Calculated properties

Calculations on Ag2GaO4 [I41/a, No. 88] with GGA-PBEsol yield a volume per atom of 11.3 Å^3/atom.

With r²SCAN, we obtain for CrMoIr8 [P4/m, No. 83] a frequency of the lowest Γ-point optical mode (negative values denote imaginary frequencies) of 119.2 1/cm.

Calculations on In4AlSb5 [I-4m2] with GGA-PBEsol (remark: without LO-TO splitting) yield a top zone-centre optical mode of 300 1/cm.

With GGA-PBEsol, we obtain for Mg2C3 [C2/m] (+3% biaxial strain in the (100) plane) a volume per atom of 11.1 Å^3/atom.

Calculations on GaGeSb [P-3m1, No. 164] with MS1 yield a near-Fermi-level density of states (DOS, window half-width ≈ 0.2 eV) of 0.055 states/eV per atom.

Calculations on AgGaCl4 [I-4, No. 82] with HSEsol yield a calculated energy gap of 4.84 eV.

With SOGGA, we obtain for AgAlS2 [P3m1, No. 156] (under biaxial strain of -1.6% in the (11-20) plane) a strain energy per atom of 5.316 meV per atom and a half-trace of the in-plane stress tensor (compression negative) of -2.961 GPa.

Calculations on La3YSc4Sb4 [I4mm, No. 107] with r²SCAN yield a formation energy per atom of -1.01 eV per atom.

Calculations on Cd3Hg3Se2Te4 [Cm] (+1.2% uniaxial strain along [010]) with HSE yield a calculated energy gap of 0.65 eV.

Calculations on TaNbWMo [F-43m] with HSE yield a near-Fermi-level density of states (DOS, window half-width ≈ 0.2 eV) of 0.620 states/eV per atom and a mean Fermi velocity ⟨v_F⟩ of 7.698 10⁵ m/s.

Calculations on TlSe-type InGaTe2 with HISS yield a calculated direct band gap of 0.312 eV.

Calculations on Al2GeS [I-42d, No. 122] (-1.5% biaxial strain in (110), no Poisson relaxation) with r²SCAN yield a frequency of the lowest Γ-point optical mode (negative values denote imaginary frequencies) of 99.62 1/cm.

Calculations on L10 CrPt with WC yield a near-Fermi-level density of states (DOS, window half-width ≈ 0.4 eV) of 1.086 states/eV per atom and a maximum atom-resolved spin moment of 2.217 Bohr magnetons. Experimentally, CrPt (CuAuI type, P4/mmm) has an ordered moment of 2.24 μB (for Cr, 300 K, atomically ordered).

With GGA-PBEsol, we obtain for Ba2AuIn3 [Cm] (+1.5% biaxial strain in the (001) plane) a volume per atom of 30.1 Å^3/atom.

Calculations on dolomite (CaMgC2O6) with HSE yield a formation energy per atom of -2.25 eV per atom. As measured, it has a formation enthalpy of -2325.2 kJ/mol (dolomite, 298 K).

With r2SCAN+rVV10, we obtain for PtTlF6 [C2/m, No. 12] a formation energy per atom of -1.71 eV per atom.